Calculated properties

HSE06 run on GaN, germanium-manganese pair (Ge_{Ga}–Mn_{Ga}), most favourable atomic arrangement for each defect charge (remark: the pair may not be bound; not checked against measurements) finished: CTL (+2/+1) referenced to the valence band edge, cell volume changed hydrostatically by -1.5% = 0.483 eV, CTL (+2/+1) referenced to the valence band edge, cell volume changed hydrostatically by +1.5% = 0.450 eV, CTL (+2/+1) referenced to the valence band edge, +2% in-plane biaxial strain on (001) = 0.308 eV, thermodynamic transition level (+2/+1) relative to the valence band maximum, uniaxial stress along [100] giving -1% strain, energetically preferred orientation = 0.456 eV, thermodynamic transition level (+2/+1) relative to the valence band maximum, uniaxial stress along [100] giving +1% strain, energetically preferred orientation = 0.454 eV
HSE06 run on monoclinic HfO₂, fluorine-yttrium pair (F_{O}–Y_{Hf}), most favourable atomic arrangement for each defect charge (remark: the supercell may bias an open shell's anisotropy; not checked against measurements) finished: CTL (+1/0) referenced to the valence band edge, cell volume changed hydrostatically by -1.5% = 0.261 eV, CTL (+1/0) referenced to the valence band edge, cell volume changed hydrostatically by +1.5% = 0.252 eV, CTL (+1/0) referenced to the valence band edge, -2% in-plane biaxial strain on (001) = 0.281 eV, CTL (+1/0) referenced to the valence band edge, +2% in-plane biaxial strain on (001) = 0.264 eV, defect level E(+1/0) − Ev, uniaxially stressed along [100] to -1% strain = 0.264 eV, defect level E(+1/0) − Ev, uniaxially stressed along [100] to +1% strain = 0.232 eV